{"compound": "ferroelectric orthorhombic hafnium dioxide", "system": "N_O-Ti_Hf associate, charge 0, spin 1/2, on the O site with 3 Hf at a mean 2.10 Å, about C1 symmetry, nucleus: Hf with 6 O at 2.03 to 2.24 Å and 1 N at 2.26 Å, 2.26 Å from the atom with the most spin", "method": "r²SCAN on HSE06 geometries", "remark": "hardly checked against measurements for such a metal; this charge is never the stable one; the electron may be partly the host's own; the isotropic part lacks core polarization", "isotropic component of the ¹⁷⁷Hf hyperfine tensor [MHz]": -18.0, "axial part (A∥ − A_iso)/2 of the ¹⁷⁷Hf hyperfine tensor [MHz]": -0.37}
{"compound": "hafnium zirconate", "space_group": "Pc, monoclinic", "system": "Ta_Hf-Y_Hf associate, polar orthorhombic phase, Hf and Zr in alternate (001) planes, charge +1, spin 1/2, about C1 symmetry, nucleus: Hf with 7 O at 2.09 to 2.28 Å, 2.12 Å from the atom with the most spin", "method": "r²SCAN on HSE06 geometries", "remark": "a lower, rearranged state exists; the isotropic part lacks core polarization", "isotropic component of the ¹⁷⁷Hf hyperfine tensor [MHz]": -16.6, "axial part (A∥ − A_iso)/2 of the ¹⁷⁷Hf hyperfine tensor [MHz]": -0.45}